Computed values

When Al on Zn's site next to a vacancy of Zn in wurtzite ZnO in P63mc (charge -1, C1 symmetry, local vibrational mode: the 4th highest of 7 found about its light atoms, mostly of atoms other than the defect's Al) is calculated with r2SCAN meta-GGA (remark: the defect has a further local mode, which wasn't calculated), the kinetic energy distribution (KED) fraction for the more strongly contributing of 2 O atoms located 1.80 Å from the defect Al is 0.34, the fractional contribution to the mode's kinetic energy from the smaller contributor of 2 oxygen atoms 1.80 Å from the defect's aluminum is 0.29, the mode kinetic energy fraction on O at 1.79 Å from the defect's Al is 0.19, the fractional contribution of the defect's aluminum atom to the kinetic energy of the mode is 0.07 and the mode kinetic energy fraction on O at 1.73 Å from the defect's Al is 0.06.
When a F atom occupying a N lattice site complexed with a Li atom occupying a Ga lattice site in wurtzite gallium nitride in P6$_3$mc (charge 0, Cs symmetry, local vibrational mode: the highest of 6, mostly of atoms other than the defect's Li and F) is calculated with r2SCAN meta-GGA (remark: may lie within the host's longitudinal optical band), the kinetic energy distribution (KED) fraction for the more strongly contributing of 2 N atoms located 1.96 Å from the defect Li is 0.30, the fractional contribution to the mode's kinetic energy from the smaller contributor of 2 nitrogen atoms 1.96 Å from the defect's lithium is 0.28 and the mode kinetic energy fraction on N at 1.97 Å from the defect's Li is 0.03.
When a C atom occupying a S lattice site complexed with a S vacancy in 2H-molybdenum disulfide in P6$_3$/mmc (2H polytype, at the measured lattice, charge -1, Cs but nearly C3v symmetry, local vibrational mode: the 3rd highest of 3) is calculated with r2SCAN meta-GGA, the fractional contribution of the defect's carbon atom to the kinetic energy of the mode is 0.72, the maximum kinetic energy distribution (KED) fraction among the 3 molybdenum atoms 1.96 Å from the defect's carbon is 0.08, the mode KE fraction on one Mo at 1.96 Å from defect C (2nd highest of 3 values) is 0.07, the kinetic energy fraction of the mode localised on the 3rd largest contributor of the 3 Mo neighbours at 1.96 Å from the defect C is 0.06 and the tilt of the defect C atom's oscillation direction away from the c-axis is 3 °.
We ran r2SCAN meta-GGA on C on Ge's site next to Sn on Ge's site in diamond-cubic Ge in Fd-3m (at the measured lattice, charge 0, C3v symmetry, local vibrational mode: the 2nd highest of 2) and found that its fractional contribution of the defect's carbon atom to the kinetic energy of the mode is 0.95, its squared amplitude of the normalized mass-weighted eigenvector on a Sn atom 2.28 Å from the defect C is 0.02 and its vibration angle of the defect's C atom from a ⟨111⟩ direction is 2 °.
We ran r2SCAN meta-GGA on a C-on-Si antisite complexed with a N atom occupying a C lattice site in 4H-silicon carbide (4H polytype, charge 0, Cs symmetry, local vibrational mode: the 3rd highest of 3, mostly of atoms other than the defect's C and N, in a phonon gap) and found that its proportion of the vibrational mode's kinetic energy localised on the carbon neighbour with the greater share among the 2 at 1.57 Å from the defect's carbon is 0.26, its mode KE fraction on a C neighbor at 1.57 Å from the defect C (lower value of 2 such neighbors) is 0.24 and its proportion of the vibrational mode's kinetic energy localised on one carbon atom 1.58 Å from the defect's carbon is 0.16.
When a C atom occupying an O lattice site complexed with a Si atom occupying a Hf lattice site in hafnium oxide in Pca2$_1$ (charge +1, at a 4-fold site of O, C1 symmetry, local vibrational mode: the 4th highest of 4) is calculated with r2SCAN meta-GGA (remark: may lie within the host's longitudinal optical band), the fractional contribution of the defect's silicon atom to the kinetic energy of the mode is 0.27, the kinetic energy distribution (KED) fraction for the more strongly contributing of 2 O atoms located 1.66 Å from the defect Si is 0.23, the fractional contribution of the defect's carbon atom to the kinetic energy of the mode is 0.13, the mode kinetic energy fraction on O at 1.68 Å from the defect's Si is 0.13, the mode kinetic energy fraction on O at 1.44 Å from the defect's C is 0.07 and the fractional contribution to the mode's kinetic energy from the smaller contributor of 2 oxygen atoms 1.66 Å from the defect's silicon is 0.04.
We ran r2SCAN meta-GGA on a P atom occupying a Ge lattice site complexed with an Y atom occupying a Ge lattice site in α-quartz germanium dioxide in P3$_1$21 (charge 0, C1 symmetry, local vibrational mode: the 8th highest of 9, mostly of atoms other than the defect's P, in a phonon gap) and found that its mode kinetic energy fraction on O at 1.49 Å from the defect's P is 0.42, its kinetic energy distribution (KED) fraction for the more strongly contributing of 2 O atoms located 1.56 Å from the defect P is 0.14, its fractional contribution to the mode's kinetic energy from the smaller contributor of 2 oxygen atoms 1.56 Å from the defect's phosphorus is 0.11, its fractional contribution of the defect's phosphorus atom to the kinetic energy of the mode is 0.08, its mode kinetic energy fraction on O at 1.54 Å from the defect's P is 0.06 and its fractional contribution to the mode kinetic energy from an Y atom in the neighbourhood of the defect is 0.05.
When a P-on-In antisite complexed with a S atom occupying a P lattice site in zinc-blende indium phosphide (charge +1, C3v symmetry, local vibrational mode: the 4th highest of 6 found about its light atoms, mostly of atoms other than the defect's P and S, in a phonon gap) is calculated with r2SCAN meta-GGA (remark: further local modes may be missing), the maximum single-atom fractional contribution to the kinetic energy of the mode among the 3 phosphorus atoms 2.27 Å from the defect's phosphorus atom is 0.30, the fraction of the mode's kinetic energy on one P atom 2.27 Å from the defect P (2nd largest among 3 such atoms) is 0.30 and the 3rd largest fractional contribution to the kinetic energy of the mode among the 3 phosphorus atoms 2.27 Å from the defect's phosphorus atom is 0.29.
When a Be atom occupying a Ga lattice site complexed with an O vacancy in monoclinic gallium oxide (charge -1, at a 6-fold site of Ga and a 3-fold site of O, C1 but nearly Cs symmetry, local vibrational mode: the 2nd highest of 2) is calculated with r2SCAN meta-GGA, the fractional contribution of the defect's beryllium atom to the kinetic energy of the mode is 0.59, the kinetic energy distribution (KED) fraction for the more strongly contributing of 2 O atoms located 1.57 Å from the defect Be is 0.10, the fractional contribution to the mode's kinetic energy from the smaller contributor of 2 oxygen atoms 1.57 Å from the defect's beryllium is 0.10 and the mode kinetic energy fraction on O at 1.60 Å from the defect's Be is 0.07.
We ran r2SCAN meta-GGA on a Si atom occupying an Y lattice site complexed with H in an interstitial position in bixbyite yttrium oxide (charge 0, C3 symmetry, local vibrational mode: the 2nd highest of 4, a bend or wag of H across its bond to Si, 2-fold degenerate) (remark: the structure may be metastable in r2SCAN) and found that its fractional contribution of the defect's hydrogen atom to the kinetic energy of the mode is 0.93 and its mode kinetic energy fraction on O at 1.68 Å from the defect's Si is 0.02.
When a N atom occupying an O lattice site complexed with a Si atom occupying an Al lattice site in rhombohedral lanthanum aluminate (charge +4, C1 symmetry, local vibrational mode: the 5th highest of 5 found about its light atoms) is calculated with r2SCAN meta-GGA, the fraction of the mode's kinetic energy on an O atom 1.60 Å from the defect's Si (3rd largest fraction among 3 such atoms) is 0.04 and the tilt of the defect N atom's oscillation direction away from the c-axis is 64 °.
We ran r2SCAN meta-GGA on C on O's site next to a vacancy of O in HfZrO4 in Pc (polar orthorhombic phase, Hf and Zr in alternate (001) planes, charge +3, at a 3-fold site of O, C1 symmetry, local vibrational mode: the only one, mainly a stretch of O-C) and found that its fractional contribution of the defect's carbon atom to the kinetic energy of the mode is 0.63 and its mode kinetic energy fraction on O at 1.41 Å from the defect's C is 0.35.
When a Be atom occupying an Al lattice site complexed with an O atom occupying an As lattice site in cubic aluminum arsenide (charge 0, C3v symmetry, local vibrational mode: the 2nd highest of 7, 2-fold degenerate) is calculated with r2SCAN meta-GGA, the fractional contribution of the defect's oxygen atom to the kinetic energy of the mode is 0.74, the KE(Al)/KE(mode) for Al at 1.93 Å from defect O (maximum over 3 such atoms) is 0.07, the proportion of the vibrational mode's kinetic energy carried by an Al neighbour 1.93 Å away from the O of the defect (2nd greatest share of 3 such neighbours) is 0.07 and the fraction of the mode's kinetic energy on an Al atom 1.93 Å from the defect's O (3rd largest fraction among 3 such atoms) is 0.06.
When Na on Ca's site next to interstitial H in CaF2 in Fm-3m (charge 0, C2v symmetry, local vibrational mode: the highest of 4, an asymmetric F-H-F stretch) is calculated with r2SCAN meta-GGA, the fractional contribution of the defect's hydrogen atom to the kinetic energy of the mode is 0.96 and the vibration angle of the defect's H atom from a ⟨100⟩ direction is 0 °.
We ran r2SCAN meta-GGA on a S atom occupying a N lattice site complexed with H in an interstitial position in cubic boron nitride (charge 0, C3v symmetry, local vibrational mode: the highest of 2, mainly a stretch of B-H) and found that its fractional contribution of the defect's hydrogen atom to the kinetic energy of the mode is 0.95, its squared amplitude of the normalized mass-weighted eigenvector on a B atom 1.14 Å from the defect H is 0.04 and its vibration angle of the defect's H atom from a ⟨111⟩ direction is 0 °.